{"formula": "stannite-type Cu2ZnGeS4", "case": "Co_Cu, 1-in-10 replacement", "xc": "DFT-r2SCAN", "net spin magnetic moment per cell [μB]": 2, "highest spin moment of any atom [μB]": 1.814}
{"formula": "BaZnP", "case": "(010) film, about 12 Å thick (on the ordered crystal's own axes)", "xc": "HSEsol", "computed band gap [eV]": 0.62}
{"formula": "monoclinic Sn6Te5", "sg": "No. 12", "xc": "DFT-PBEsol", "formation energy from the elements [eV/atom]": -0.15}
{"formula": "tetragonal Ca2Ni3AlSi4", "sg": "No. 115", "case": "neutral V_Si (site 3 of 3), 30-atom supercell, referenced to the pure elements", "xc": "DFT-HSE06", "remark": "doubtful: it includes the strain energy of another functional's geometry", "energy of formation [eV]": 1.70}
{"formula": "monoclinic Pd3Au2AgSn6", "sg": "No. 12", "case": "(100) surface plane, 13.2 Å thin film", "xc": "DFT-r2SCAN", "average nearest-neighbor distance [Å]": 2.735, "vertical distance between the film's topmost and bottommost nuclei [Å]": 12.38, "closest atom–atom distance [Å]": 2.610}
{"formula": "CaPtH4", "sg": "Immm", "case": "(100) surface, 7.7 Å film", "xc": "DFT-HSE06", "computed Eg^dir [eV]": 2.615}
{"formula": "BaAu2InBi", "sg": "I-4m2", "case": "(100) surface, 7.0 Å film", "xc": "DFT-HSE06", "remark": "doubtful: it includes the strain energy of another functional's geometry", "surface energy [J/m²]": 0.56}
{"formula": "LaRuSn", "case": "(001) film, about 10 Å thick (on the ordered crystal's own axes), with Y for the outermost La", "xc": "HSEsol", "computed band gap [eV]": 0.00}
{"formula": "cubic CaLaPdAu", "sg": "No. 216", "xc": "r2SCAN+SOC", "electronic DOS in a window of about ±0.2 eV centered on the Fermi energy [states/eV per atom]": 0.577, "average band velocity magnitude at EF [10⁵ m/s]": 5.460}
{"formula": "monoclinic NiAu2Zn2", "sg": "No. 12", "case": "(001) surface plane, 15.9 Å thin film", "xc": "PBEsol+DMFT", "largest screened d-shell local moment in the paramagnetic phase [μB]": 0.129, "largest unscreened (instantaneous) d-shell local moment [μB]": 0.937, "quasiparticle mass enhancement": 1.308}
{"formula": "trigonal Hf3ZrSe7Te", "sg": "No. 156", "xc": "HSE06+D3(BJ)", "electronic DOS in a window of about ±0.4 eV centered on the Fermi energy [states/eV per atom]": 0.119}
{"formula": "Ti2Ni", "sg": "Cmcm", "case": "(110) surface, 8.5 Å film", "xc": "DFT-PBEsol", "E_vac − EF [eV]": 3.94}